First-principles data

compound	space group	functional	largest atomic moment [μB]	magnetisation [T]	size of the spin polarisation at Fermi level [%]	lead of parallel spins over the best other order [meV per magnetic atom]
EuNi2P2	I4/mmm	r2SCAN	6.63	0.00	0.0	-18